Relaxed structures from a DFT study of interstitial Pd in Al2SbAs (P-4m2)

They can include metastable forms and reference structures, such as a clean host or a free molecule. Learned potentials proposed many of the starting structures, and made any amorphous part.

A periodic cell (Al24As12PdSb12), relaxed in HSE06:
49
Lattice="-4.1789 -8.3578 -5.9181 4.1789 -8.3578 5.9181 -8.3578 4.1789 5.9181" pbc="T T T"
As -6.302 -6.272 -2.942
As -2.093 -6.294 -2.881
Al -2.135 -12.58 -1.656
Al -6.271 -8.367 -1.589
Al -2.098 -8.415 -1.597
Al -6.263 -4.183 -1.585
Al -2.095 -4.185 -1.576
Sb -0.099 -12.482 -0.023
Sb -4.178 -8.353 -0.001
Sb -0.01 -8.353 -0.006
Sb -8.353 -8.347 0.007
Sb -8.332 -4.168 0.026
Sb -4.18 -4.178 0.018
Al -0.065 -14.625 1.609
Al -4.183 -10.449 1.567
Al -0.009 -10.432 1.59
Al -8.348 -6.268 1.601
Al -4.178 -6.269 1.598
Al -0.007 -6.26 1.567
Al -8.283 -2.077 1.623
Al -4.181 -2.082 1.589
Al -0.014 -2.081 1.583
As -2.099 -10.462 2.949
As -6.265 -10.439 2.926
As -10.457 -6.294 2.937
As -2.08 -6.265 2.947
As 2.08 -10.473 2.956
As -6.261 -6.271 2.974
As -6.236 -2.072 3.004
As -2.095 -2.09 2.958
Al -6.255 -8.359 4.327
Al -2.048 -8.37 4.273
Al 2.083 -8.381 4.311
Al -6.269 -4.185 4.334
Al -2.094 -4.181 4.316
Al -6.262 0.038 4.333
Al -6.259 -12.484 4.354
Sb 0.004 -8.358 5.913
Sb 4.157 -8.352 5.917
Sb -4.067 -8.28 5.924
Sb -4.177 -4.176 5.915
Sb -0.006 -4.184 5.907
Sb -8.354 0.014 5.918
Pd -6.256 -9.784 6.435
Al -0.022 -6.264 7.502
Al -4.168 -6.232 7.541
Al -4.179 -2.088 7.491
As -6.274 -2.126 8.845
As -2.083 -6.224 8.905

A periodic cell (Al24As12PdSb12), relaxed in DD-RSH-CAM:
49
Lattice="-4.1789 -8.3578 -5.9181 4.1789 -8.3578 5.9181 -8.3578 4.1789 5.9181" pbc="T T T"
As -6.301 -6.273 -2.942
As -2.093 -6.294 -2.884
Al -2.136 -12.577 -1.655
Al -6.271 -8.367 -1.59
Al -2.098 -8.413 -1.596
Al -6.263 -4.183 -1.587
Al -2.095 -4.187 -1.578
Sb -0.098 -12.482 -0.023
Sb -4.178 -8.353 0
Sb -0.009 -8.353 -0.005
Sb -8.353 -8.346 0.008
Sb -8.333 -4.167 0.025
Sb -4.18 -4.178 0.017
Al -0.062 -14.622 1.609
Al -4.184 -10.448 1.57
Al -0.009 -10.432 1.591
Al -8.349 -6.267 1.602
Al -4.178 -6.268 1.599
Al -0.006 -6.259 1.569
Al -8.287 -2.074 1.624
Al -4.181 -2.082 1.59
Al -0.014 -2.08 1.584
As -6.265 -10.439 2.93
As -10.457 -6.293 2.938
As -2.079 -6.264 2.947
As -2.099 -10.462 2.95
As 2.08 -10.473 2.956
As -6.261 -6.27 2.973
As -6.237 -2.073 3.003
As -2.095 -2.09 2.958
Al -6.256 -8.356 4.328
Al -2.047 -8.369 4.273
Al 2.084 -8.381 4.31
Al -6.269 -4.184 4.333
Al -2.094 -4.181 4.316
Al -6.262 0.036 4.331
Al -6.259 -12.488 4.351
Sb 0.006 -8.358 5.913
Sb 4.159 -8.351 5.918
Sb -4.068 -8.281 5.922
Sb -4.178 -4.175 5.916
Sb -0.006 -4.184 5.909
Sb -8.353 0.015 5.918
Pd -6.257 -9.794 6.424
Al -0.021 -6.264 7.503
Al -4.169 -6.234 7.54
Al -4.179 -2.086 7.494
As -6.274 -2.125 8.847
As -2.083 -6.227 8.903
